Calculated properties

PBEsol predicts that Mg replacing Zn (Mg_Zn) in ZnSiO3 (space group Pnc2) (1/8 substitution) has a lattice constant a of 4.968 Å, a lattice constant b of 7.201 Å, a lattice constant c of 4.846 Å, a mean distance from the doped site to its 6 nearest neighbours of 2.102 Å and a change in volume per atom of -0.137 %.
In experiments on YSi2 (I41/amd), a = 4.04, c = 13.42 Å (alpha-ThSi2 type). r2SCAN gives tetragonal YSi2 a lattice constant a of 3.994 Å and a lattice constant c of 14.40 Å.
r2SCAN gives ScZnIn2 (space group P4/mmm) a lattice constant a of 4.353 Å and a lattice constant c of 4.287 Å.
As measured, NbC (Fm-3m) has a = 4.469 Å (B1 (NaCl), MC_x). r2SCAN predicts that B1 NbC has a lattice constant a of 4.482 Å.